DFT results

[r2SCAN-D4//ωB97X-D3(BJ)] the gas-phase dissociative electron attachment e⁻ + MgH(OMe) → Mg(OMe)⁻ + H (remark: not checked against measurements): thermodynamic energy threshold E_thr at 0 K = 1.75 eV
[ωB97M-V//ωB97X-D3(BJ)] the gas-phase dissociative ionization e⁻ + MgCp(NHMe) → Mg(NHMe)⁺ + Cp + 2 e⁻ (remark: not checked against measurements): thermodynamic energy threshold E_thr at 0 K = 10.54 eV
[CCSD(T)//ωB97X-D3(BJ)] the gas-phase dissociative electron attachment e⁻ + SiH2ClBr → SiH2Cl + Br⁻ (remark: not checked against measurements): thermodynamic energy threshold E_thr at 0 K = 0.70 eV
[ωB97M-V//ωB97X-D3(BJ)] dissociative ionization of gaseous CFBr2 into CFBr + Br⁺ + 2 e⁻ by electron impact (remark: not checked against measurements): thermodynamic energy threshold E_thr at 0 K = 13.51 eV
[ωB97M-V//ωB97X-D3(BJ)] the gas-phase dissociative electron attachment e⁻ + GeCl2(NMe3) → GeCl2⁻ + NMe3 (remark: not checked against measurements): thermodynamic energy threshold E_thr at 0 K = -0.28 eV
[PBE0-D3(BJ)//ωB97X-D3(BJ)] the gas-phase dissociative ionization e⁻ + InH2(NH2) → InH(NH2) + H⁺ + 2 e⁻ (remark: not checked against measurements): thermodynamic energy threshold E_thr at 0 K = 16.57 eV
[B2GP-PLYP-D3(BJ)//ωB97X-D3(BJ)] dissociative electron attachment to gas-phase Cr(CO)6 producing Cr(CO)5⁻ and CO (remark: not checked against measurements; spin-contaminated): thermodynamic energy threshold E_thr at 0 K = 0.26 eV
[B2GP-PLYP-D3(BJ)//ωB97X-D3(BJ)] gas-phase dissociative ionization e⁻ + FeCpCl(CO) → FeCp(CO)⁺ + Cl + 2 e⁻ (remark: not checked against measurements; a ground state's spin is unsure): thermodynamic energy threshold E_thr at 0 K = 10.39 eV
[PBE0-D3(BJ)//ωB97X-D3(BJ)] the gas-phase dissociative ionization e⁻ + GaMe(OMe) → Ga(OMe)⁺ + CH3 + 2 e⁻ (remark: not checked against measurements): thermodynamic energy threshold E_thr at 0 K = 9.79 eV
[B2GP-PLYP-D3(BJ)//ωB97X-D3(BJ)] the gas-phase dissociative ionization e⁻ + BMe(NMe3) → BMe + NMe3⁺ + 2 e⁻ (remark: not checked against measurements): thermodynamic energy threshold E_thr at 0 K = 8.25 eV
[PBE0-D3(BJ)//ωB97X-D3(BJ)] gas-phase dissociative electron attachment e⁻ + SiCpCl2 → SiCpCl⁻ (rearranged) + Cl (remark: not checked against measurements): thermodynamic energy threshold E_thr at 0 K = 2.05 eV
[PBE0-D3(BJ)//ωB97X-D3(BJ)] gas-phase ion-pair formation e⁻ + SH(OEt) → SH⁻ + OEt⁺ (rearranged) + e⁻ (remark: not checked against measurements): thermodynamic energy threshold E_thr at 0 K = 6.61 eV
[r2SCAN-D4//ωB97X-D3(BJ)] gas-phase DEA reaction SnClBr + e⁻ → SnBr + Cl⁻ (remark: not checked against measurements): thermodynamic energy threshold E_thr at 0 K = 0.36 eV
[PBE0-D3(BJ)//ωB97X-D3(BJ)] gas-phase EI fragmentation pathway In(NH2)2 + e⁻ → [In(NH2)]⁺ + NH2 + 2e⁻ (remark: not checked against measurements): thermodynamic energy threshold E_thr at 0 K = 9.02 eV
[PBE0-D3(BJ)//ωB97X-D3(BJ)] gas-phase dissociative ionization e⁻ + styrene → Ph + C2H3⁺ + 2 e⁻: thermodynamic energy threshold E_thr at 0 K = 13.55 eV
[B2GP-PLYP-D3(BJ)//ωB97X-D3(BJ)] gas-phase dissociative electron attachment e⁻ + InMe(NH2) → In(NH2) + CH3⁻ (remark: not checked against measurements): thermodynamic energy threshold E_thr at 0 K = 0.74 eV
[B2GP-PLYP-D3(BJ)//ωB97X-D3(BJ)] the gas-phase dissociative electron attachment e⁻ + RuF4 → RuF3 + F⁻ (remark: not checked against measurements): thermodynamic energy threshold E_thr at 0 K = 0.09 eV
[B2GP-PLYP-D3(BJ)//ωB97X-D3(BJ)] gas-phase dissociative electron attachment e⁻ + MoCl2(OMe) → MoCl(OMe)⁻ + Cl (remark: not checked against measurements): thermodynamic energy threshold E_thr at 0 K = 2.86 eV
[B2GP-PLYP-D3(BJ)//ωB97X-D3(BJ)] gas-phase dissociative ionization e⁻ + GeCl4(NHMe2) → GeCl3(NHMe2)⁺ + Cl + 2 e⁻ (remark: not checked against measurements): thermodynamic energy threshold E_thr at 0 K = 9.28 eV
[PBE0-D3(BJ)//ωB97X-D3(BJ)] gas-phase dissociative electron attachment e⁻ + TiCpH → TiCp⁻ + H (remark: not checked against measurements; a ground state's spin is unsure): thermodynamic energy threshold E_thr at 0 K = 2.70 eV
[PBE0-D3(BJ)//ωB97X-D3(BJ)] the gas-phase dissociative electron attachment e⁻ + RhI → Rh + I⁻ (remark: not checked against measurements; a ground state's spin is unsure; an atom's spin-orbit lowering may be too small): thermodynamic energy threshold E_thr at 0 K = -0.30 eV
[PBE0-D3(BJ)//ωB97X-D3(BJ)] gas-phase ion-pair formation e⁻ + GeH3Me → GeH2Me⁺ + H⁻ + e⁻ (remark: not checked against measurements): thermodynamic energy threshold E_thr at 0 K = 10.20 eV
[r2SCAN-D4//ωB97X-D3(BJ)] gas-phase dissociative electron attachment e⁻ + GaMe2(nBu) → GaMe2 + nBu⁻ (remark: not checked against measurements): thermodynamic energy threshold E_thr at 0 K = 3.00 eV
[CCSD(T)//ωB97X-D3(BJ)] gas-phase dissociative ionization e⁻ + SiH2(py) → SiH2 + pyridine⁺ + 2 e⁻, py: pyridine (remark: not checked against measurements): thermodynamic energy threshold E_thr at 0 K = 10.47 eV